DFT results

Rb2FeF5 (P4/mmm, #123), +1.5% uniaxial strain along [001] by PET-OMat-S (machine-learned potential) => E(ε) − E(0) 1.052 meV atom⁻¹, uniaxial stress (tension positive) 1.118 GPa
LaYNi2Ge4 (Amm2, #38), +1.5% biaxial strain in the (001) plane by PET-OMAD-S (machine-learned potential) => E(ε) − E(0) 2.636 meV atom⁻¹, average in-plane stress (tensile positive) 1.655 GPa
Y2CuZn4Ga3 (P-4m2, #115), -2% biaxial strain in the (100) plane by HSE06 hybrid DFT => E(ε) − E(0) 8.467 meV atom⁻¹, average in-plane stress (tensile positive) -3.694 GPa
YPd5Al4 (P4/mmm, #123), -0.75% uniaxial strain along [100] by MACE-MPA-0 (machine-learned potential) => E(ε) − E(0) 0.170 meV atom⁻¹, uniaxial stress (tension positive) -0.465 GPa